DFT results

Calculations on NiAuSn6 [R-3] with SevenNet-0 (machine-learned potential) yield an E_f of -0.13 eV per atom. With PBEsol, we obtain for rhombohedral Gd4Rb3CsS8 [No. 166] an E_f of -1.90 eV per atom.